First-principles data

[vdW-DF-C09] Au5In3 intermetallic (#63), indium-site lead (7-fold site), 1 in 12 (remark: doubtful: it includes the strain energy of another functional's geometry): substitutional energy = 0.5 eV
[DFT (r2SCAN)] Fe2Ga3 intermetallic (#164): mean atomic volume = 15 Å3/atom
[TM] CaWF6 (Fm-3m), (110) surface, 8.9 Å film: density of electronic states g(E) within roughly 0.2 eV on either side of the Fermi level = 1.373 states/eV per atom
[HSEsol] Mg5STe4 (I-4m2): calculated band gap = 2.9 eV
[DFT-PBEsol] LiCdHgGaTe4 (I-4): G_Hill = 13.34 GPa, VRH Young's modulus = 35.52 GPa, Γ-point frequency of the computational cell's topmost phonon branch = 316.9 1/cm, mixing energy relative to LiHg2GaTe4 and LiCd2GaTe4 in the I-42m structure = 0.671 meV/atom, ν_VRH = 0.331, vL (polycrystal) = 2.997 km s⁻¹
[PET-OMat-S (machine-learned potential)] barium calcium tin oxide (Ba4CaSn3O12) (#229), neutral tin vacancy, 40-atom cell, from the pure elements (remark: doubtful): formation energy = 10.4 eV
[DFT (r2SCAN)] Co5InAl4 intermetallic (#123), (1 0 1) facet, 5.6 Å film: total magnetic moment per atom = 0.5 μB per atom
[DFT-PBEsol] platinum ditelluride, nanosheet: IP = 4.8 eV
[DFT-PBEsol] Ti3Ni3GeSi2, (10-10) film, about 10 Å thick (on the ordered crystal's own axes), with V for the outermost Si: density of electronic states g(E) within roughly 0.2 eV on either side of the Fermi level = 0.891 states/eV per atom, spin polarization around the Fermi energy = -3.22 %, largest local magnetic moment (spin contribution) = 1.657 μ_B
[hybrid DFT (HSE06)] AgAlS2 (Pna21), (100) surface, 9.9 Å film: EA = 3.7 eV
[DFT-PBEsol] Mn2Pt9Pd intermetallic (#123), neutral palladium vacancy, 48-atom cell (remark: doubtful): net spin magnetisation per cell = 34.1 μ_B
[DFT (r2SCAN)] CdHg2S2Se (#36), (0 1 0) facet, 7.3 Å film: EA = 4.6 eV
[SevenNet-0 (machine-learned potential)] CrGa3 intermetallic (#136), neutral gallium vacancy (2-fold site), 32-atom cell, Ga-rich: formation energy = 0.9 eV
[rev-vdW-DF2] rock-salt baria (#225): CBM effective mass = 0.50 mₑ [experiment: BaO (phase not stated): electron mass = 0.86 m_e (500 to 700 K, polaron, Hall mobility)]
[DFT (r2SCAN)] Sn3Ge3N8 (#44): B0 = 206 GPa
[DFT (r2SCAN)] Sr2Cu4GeP3 (#115), neutral phosphorus vacancy (5-fold site), 40-atom cell: density of electronic states g(E) within roughly 0.4 eV on either side of the Fermi level = 0.272 states/eV per atom
[TM] Sn2SiGe2 (#12): density of electronic states g(E) within roughly 0.2 eV on either side of the Fermi level = 0.508 states/eV per atom
[DFT-PBEsol] BaSe2S (#113): elastic stiffness c33 = 56.64 GPa, elastic stiffness c44 = 25.53 GPa, ν_VRH = 0.257, vL (polycrystal) = 3.519 km s⁻¹, polycrystalline transverse sound velocity = 2.013 km s⁻¹, Debye temperature (elastic) = 223.7 K
[rSCAN] fcc Ir (Fm-3m), Co substituting for Ir, 12.5% Co (remark: doubtful): density of electronic states g(E) within roughly 0.4 eV on either side of the Fermi level = 0.895 states/eV per atom, net spin magnetisation per cell = 3.36 μ_B, largest local magnetic moment (spin contribution) = 2.227 μ_B
[DFT-PBEsol] Pd2Cu13 intermetallic (#2), neutral copper vacancy (site 4 of 7), 30-atom cell, Cu-rich: formation energy = 1.3 eV
[TASK] titanium silicide (Ti2Si) (#194), (10-10) facet, 15.2 Å film: WF = 3.8 eV
[MS0] Ti3HfCN3 (#38), neutral interstitial carbon, 32-atom cell: density of electronic states g(E) within roughly 0.4 eV on either side of the Fermi level = 0.321 states/eV per atom
[DFT-PBEsol] iridium manganese oxide (IrMnO4) (#109), neutral iridium-on-manganese antisite defect, 24-atom cell: density of electronic states g(E) within roughly 0.4 eV on either side of the Fermi level = 0.451 states/eV per atom, spin polarization around the Fermi energy = -1.60 %, net spin magnetisation per cell = 2.067 μ_B, largest local magnetic moment (spin contribution) = 2.233 μ_B
[HISS] LaCu7O12 (Im-3), neutral La-on-Cu antisite (4-fold site), 40-atom cell: density of electronic states g(E) within roughly 0.4 eV on either side of the Fermi level = 0.199 states/eV per atom